crystal, case, theory, remark, result
pristine Cu₂O (111) facet, "O atom (bonded to H and C; donating an H bond to O) of intact adsorbed hexafluoroacetylacetone (enol), surface coverage 0.81 nm⁻²", r2SCAN ΔSCF on r2SCAN+rVV10 geometries, "not checked against measurements; another termination may be more stable; the surface is metastable, as it has a lower form; includes a rearrangement of the slab; at best metastable, as a reacted form is lower", O 1s XPS chemical shift vs. O bonded to H and C in gaseous hexafluoroacetylacetone -2.78 eV; initial-state part of the O 1s shift (relative to O bonded to H and C in gaseous Hhfac) -1.32 eV; final-state (screening) part of the O 1s shift (relative to O bonded to H and C in gaseous Hhfac) -1.46 eV
amorphous In-Ga oxide (In:Ga = 1:2), "O atom (of a hydroxyl; neighbours Ga at 1.98 Å (which has 5 O), In at 2.16 Å (6 O), In at 2.51 Å (7 O); H at 1.002 Å; 1.0 Å from the defect) at interstitial H (charge +1; as a hydroxyl; nearest metals Ga at 2.3 Å, Ga at 2.4 Å, In at 2.5 Å, Ga at 3.0 Å and In at 3.0 Å)", LAK ΔSCF on r2SCAN geometries, "a learned potential made the glass; without the cell's charged background, about 0.2 eV higher per unit of positive charge", ΔBE(O 1s) relative to the O mean in the defect-free film 1.00 eV
amorphous Ga-Zn oxide (Ga:Zn = 1:5), "O atom (neighbours Zn at 1.98 Å (which has 4 O), Zn at 2.00 Å (4 O), Zn at 2.03 Å (4 O), Zn at 2.04 Å (4 O)), defect-free, quenched sample 4", r2SCAN ΔSCF, not checked against measurements; a learned potential made the glass, ΔBE(O 1s) relative to the O mean in the defect-free film 0.17 eV
a-HfO₂/a-InGaZn₄O₇ stack, O atom (bonded to 3 Hf at 1.96 to 2.17 Å; 3.1 Å from the defect's centre; 5.8 Å into the amorphous HfO2 from the other interface) at an O vacancy (charge +2; 3.7 Å into the amorphous HfO2 from the interface) in a stack, PBEsol ΔSCF on HSE06 geometries, atoms' shifts narrowly missed their lab check; one small model of the interface; includes a wider rearrangement of the stack; atoms move off their sites; the defect has rebonded away from its first site, "O 1s core-electron binding energy shift (ΔCEBE), zeroed at the interior average of the amorphous HfO₂ film without the defect 0.12 eV; initial-state contribution to the O 1s core-level shift relative to the mean line position inside defect-free amorphous HfO₂ 0.05 eV; final-state contribution to the O 1s core-level shift relative to the mean line inside defect-free amorphous HfO₂ 0.07 eV"
amorphous Ga-Zn oxide (Ga:Zn = 2:1), "O atom (neighbours Ga at 1.81 Å (which has 4 O), Zn at 1.93 Å (4 O), Ga at 1.93 Å (5 O); 3.43 Å from the defect) at an O vacancy (charge +2; the missing O was bonded to 2 Ga and 1 Zn; nearest metals Ga at 1.9 Å, Ga at 2.0 Å, Zn at 2.0 Å, Zn at 3.2 Å and Ga at 3.3 Å)", r2SCAN ΔSCF, "not checked against measurements; a learned potential made the glass; includes a lasting rearrangement of the glass; without the cell's charged background, about 0.2 eV higher per unit of positive charge", ΔBE(O 1s) relative to the O mean in the defect-free film -0.46 eV
a-HfO₂/a-SiO₂ stack, O atom (bonded to 1 Si at 1.61 Å and 1 Hf at 2.02 Å with an angle of 149°; 3.3 Å from the defect's centre; 0.2 Å into the amorphous SiO2 from the interface) at interstitial O (charge 0; 0.3 Å into the amorphous HfO2 from the interface) in a stack, PBEsol ΔSCF on HSE06 geometries, atoms' shifts narrowly missed their lab check; one small model of the interface; a lower structure may be missing, "ΔBE (O 1s, same atom, with defect minus without) -0.05 eV; O 1s initial-state shift referenced to the same atom without the defect -0.02 eV; contribution of final-state screening to the oxygen 1s XPS shift compared with the same atom without the defect -0.03 eV"
zinc blende aluminum arsenide, "oxygen substitutional on arsenic neighboring an oxygen substitutional on arsenic (O_As–O_As), charge +2, atom: O with 3 Al at 1.89 to 1.93 Å, part of the defect", HSE06 ΔSCF on r2SCAN geometries, such values missed their lab check; one k-point can split like atoms by about 0.3 eV, O 1s core-level binding energy shift relative to substitutional O on the As site in charge state +1 0.26 eV
bare Mo(110), "O atom (in C11H10Co2O5; bonded to C) of the adsorbed product of the step CCTBA → CO* + C11H10Co2O5* (CCTBA dissociates at its Co-C bond), coverage 0.89 per nm²", RPBE ΔSCF on r2SCAN+rVV10 geometries, "not checked against measurements; the product may have lower forms; a charge-transfer final state, so the main line may lie higher", "ΔE_B(O 1s) + Φ(adsorbate-free surface), relative to gaseous Co2(CO)6(HC≡CtBu), O bonded to C -2.21 eV"
uncovered (111) face of iridium, "O atom (in CH2O; bonded to C, and to 2 Ir of the surface) of the adsorbed product of the step OMe* → H2C=O* + H* (earlier: OMe is adsorbed alone), surface coverage 0.98 nm⁻²", PBEsol ΔSCF on r2SCAN+rVV10 geometries, not checked against measurements; the product may have lower forms, "core-level O 1s binding-energy shift (relative to O bonded to H and C in gaseous MeOH, after adding the adsorbate-free surface's work function) -2.75 eV"
clean (001) face of HfO₂ in the monoclinic phase, "O atom (bonded to C, and to Hf of the surface) of intact adsorbed CO2, surface coverage 0.95 nm⁻²", r2SCAN ΔSCF on r2SCAN+rVV10 geometries, "not checked against measurements; the surface is metastable, as it has a lower form", "chemical shift ΔE_b of the oxygen 1s binding energy relative to oxygen bonded to carbon in CO₂ vapour -3.40 eV; O 1s CLS in the initial-state approximation, relative to O bonded to C in isolated CO₂ molecules -0.85 eV; final-state component ΔE_final of the O 1s shift from O bonded to C in CO₂ gas -2.55 eV"
a-ZrO₂/a-Al₂O₃ stack, O atom (bonded to 3 Al at 1.72 to 1.82 Å; 2.3 Å from the defect's centre; 2.6 Å into the amorphous Al2O3 from the interface) at an O vacancy (charge 0; 4.2 Å into the amorphous Al2O3 from the interface) in a stack, r2SCAN ΔSCF on HSE06 geometries, atoms' shifts narrowly missed their lab check; one small model of the interface; includes this model's interface dipole, "O 1s core-electron binding energy shift (ΔCEBE), zeroed at the interior average of the amorphous ZrO₂ film without the defect 1.06 eV"
SiO₂ film on (11-20)-oriented 4H-SiC, O atom (bonded to 2 Si at 1.61 Å with an angle of 164°; 2.0 Å from the defect's centre; 4.1 Å into the amorphous SiO2 from the interface) at an O vacancy (charge 0; 4.4 Å into the amorphous SiO2 from the interface) in a stack, PBEsol ΔSCF on HSE06 geometries, atoms' shifts narrowly missed their lab check; one small model of the interface, "O 1s core-electron binding energy shift (ΔCEBE), zeroed at the interior average of the amorphous SiO₂ film without the defect -0.15 eV; initial-state contribution to the O 1s core-level shift relative to the mean line position inside defect-free amorphous SiO₂ 0.08 eV; final-state contribution to the O 1s core-level shift relative to the mean line inside defect-free amorphous SiO₂ -0.23 eV"
amorphous Ga-Zn mixed oxide with a molar Ga-to-Zn ratio of 1:1, "O atom (neighbours Ga at 1.82 Å (which has 4 O), Zn at 1.93 Å (4 O), Zn at 1.97 Å (3 O); 3.02 Å from the defect) at interstitial H (charge -1; as H on metal; nearest metals Zn at 1.6 Å, Zn at 1.8 Å, Ga at 2.8 Å, Zn at 2.9 Å and Zn at 2.9 Å)", r2SCAN ΔSCF, "not checked against measurements; a learned potential made the glass; usually not the lowest form at this charge; without the cell's charged background, about 0.2 eV higher per unit of positive charge", ΔBE(O 1s) relative to the O mean in the defect-free film -0.61 eV
SiO₂/Si(110), O atom (bonded to 1 B at 1.36 Å and 1 Si at 1.63 Å with an angle of 141°; bonded to the added B; 1.7 Å into the amorphous SiO2 from the interface) at a Si dangling bond (backed by two O and one Si) with B in place of the Si (charge 0; 1.0 Å into the amorphous SiO2 from the interface) in a stack, r2SCAN ΔSCF on HSE06 geometries, atoms' shifts narrowly missed their lab check; one small model of the interface, "O 1s core-electron binding energy shift (ΔCEBE), zeroed at the interior average of the amorphous SiO₂ film without the defect -0.37 eV"
amorphous In-Zn mixed oxide with a molar In-to-Zn ratio of 1:5, "O atom (neighbours Zn at 1.94 Å (which has 4 O), Zn at 1.99 Å (4 O), Zn at 2.10 Å (5 O), In at 2.15 Å (6 O); 3.1 Å from the defect) at an O vacancy (charge +2; the missing O was bonded to 4 Zn; nearest metals Zn at 2.2 Å, Zn at 2.2 Å, Zn at 2.3 Å, Zn at 2.6 Å and In at 2.9 Å)", r2SCAN ΔSCF, "not checked against measurements; a learned potential made the glass; without the cell's charged background, about 0.2 eV higher per unit of positive charge", ΔBE(O 1s) relative to the O mean in the defect-free film -0.17 eV
amorphous In-Ga mixed oxide with a molar In-to-Ga ratio of 1:1, O atom (of those within 4 Å) whose 1s level changes most at an O vacancy holding two H (charge 0), HSE06 ΔSCF on r2SCAN geometries, not checked against measurements; a learned potential made the glass; some sites include a lasting rearrangement of the glass, "mean shift in O 1s core-electron binding energy (ΔCEBE) across 8 sites, measured from the oxygen average in the defect-free film -0.02 eV; minimum ΔE_B(O 1s) over 8 sites, referenced to the mean for O in the defect-free film -0.54 eV; maximum ΔE_B(O 1s) over 8 sites, referenced to the mean for O in the defect-free film 1.03 eV; site-to-site variation (1σ) in the O 1s core-level shift across 8 sites 0.56 eV"
uncovered (111) face of nickel, "O atom (in C5MoO5; bonded to C and Mo) of reacted Mo(CO)6 (split into C5MoO5 (on Ni) and CO (on Ni)), surface coverage 1.20 nm⁻²", RPBE ΔSCF on r2SCAN+rVV10 geometries, not checked against measurements; other products may be lower, O 1s XPS chemical shift (work function of the adsorbate-free surface added) from O bound to C in gas-phase molybdenum hexacarbonyl -3.61 eV
"In-Ga-Zn oxide (amorphous, 1:4:1 metal atomic ratio)", "O atom (neighbours Ga at 1.83 Å (which has 5 O), Zn at 1.83 Å (4 O), Ga at 1.92 Å (3 O); 2.42 Å from the defect) at an O vacancy holding one H (charge -1; as H on metal; the missing O was bonded to 2 Ga and 1 Zn; nearest metals Ga at 1.5 Å, Ga at 1.5 Å, Zn at 2.1 Å, Zn at 3.5 Å and Zn at 3.6 Å)", LAK ΔSCF on r2SCAN geometries, "not checked against measurements; a learned potential made the glass; metals trap two of the electrons, and in HSE06 such forms are almost never as stable as charge +1; without the cell's charged background, about 0.2 eV higher per unit of positive charge", ΔBE(O 1s) relative to the O mean in the defect-free film -0.55 eV
sinoite (disilicon dinitride oxide), "phosphorus substitutional on silicon neighboring an aluminum substitutional on silicon (P_Si–Al_Si), charge 0, atom: O with 1 P at 1.52 Å and 1 Al at 1.77 Å, 1.5 Å from the defect", PBEsol ΔSCF on r2SCAN geometries, such values missed their lab check, O 1s core-level binding energy shift from the defect-free crystal 0.35 eV
a-HfO₂/a-Al₂O₃ stack, O atom (bonded to 2 Hf at 1.93 to 1.96 Å with an angle of 151°; 4.8 Å from the defect's centre; 4.7 Å into the amorphous HfO2 from the interface) at an O vacancy (charge 0; 0.5 Å into the amorphous HfO2 from the interface) in a stack, PBEsol ΔSCF on HSE06 geometries, atoms' shifts narrowly missed their lab check; one small model of the interface, "O 1s core-electron binding energy shift (ΔCEBE), zeroed at the interior average of the amorphous HfO₂ film without the defect -0.38 eV; initial-state contribution to the O 1s core-level shift relative to the mean line position inside defect-free amorphous HfO₂ -0.38 eV; final-state contribution to the O 1s core-level shift relative to the mean line inside defect-free amorphous HfO₂ 0.00 eV"
In₂O₃ with an amorphous structure, "O atom (of a hydroxyl; neighbours In at 2.14 Å (which has 5 O), In at 2.27 Å (6 O), In at 2.42 Å (6 O); H at 1.015 Å; 1.02 Å from the defect) at interstitial H (charge +1; as a hydroxyl; nearest metals In at 2.5 Å, In at 2.6 Å, In at 2.7 Å, In at 2.8 Å and In at 2.9 Å)", r2SCAN ΔSCF, "a learned potential made the glass; without the cell's charged background, about 0.2 eV higher per unit of positive charge", ΔBE(O 1s) relative to the O mean in the defect-free film 1.69 eV
"In-Ga-Zn oxide (amorphous, 3:1:1 metal atomic ratio)", "O atom (neighbours Zn at 1.95 Å (which has 4 O), In at 2.11 Å (5 O), In at 2.15 Å (5 O); 2.57 Å from the defect) at interstitial H (charge -1; as H on metal; nearest metals In at 1.8 Å, In at 2.3 Å, In at 2.7 Å, In at 3.0 Å and Ga at 3.2 Å)", r2SCAN ΔSCF, "not checked against measurements; a learned potential made the glass; usually not the lowest form at this charge; without the cell's charged background, about 0.2 eV higher per unit of positive charge", ΔBE(O 1s) relative to the O mean in the defect-free film -0.68 eV
"In-Ga-Zn oxide (amorphous, 5:1:6 metal atomic ratio)", "O atom (neighbours Ga at 1.87 Å (which has 4 O), Zn at 2.01 Å (4 O), Zn at 2.01 Å (3 O), Zn at 2.02 Å (4 O); 2.73 Å from the defect) at interstitial H (charge -1; as H on metal; nearest metals Zn at 1.6 Å, In at 2.6 Å, Zn at 2.7 Å, Ga at 3.1 Å and Zn at 3.1 Å)", LAK ΔSCF on r2SCAN geometries, "not checked against measurements; a learned potential made the glass; usually not the lowest form at this charge; includes a lasting rearrangement of the glass; without the cell's charged background, about 0.2 eV higher per unit of positive charge", ΔBE(O 1s) relative to the O mean in the defect-free film 0.65 eV
amorphous In-Ga mixed oxide with a molar In-to-Ga ratio of 1:5, "O atom (neighbours Ga at 1.85 Å (which has 4 O), Ga at 1.87 Å (5 O), Ga at 1.93 Å (5 O)), quenched sample no. 3, free of defects", LAK ΔSCF on r2SCAN geometries, not checked against measurements; a learned potential made the glass, ΔBE(O 1s) relative to the O mean in the defect-free film 0.09 eV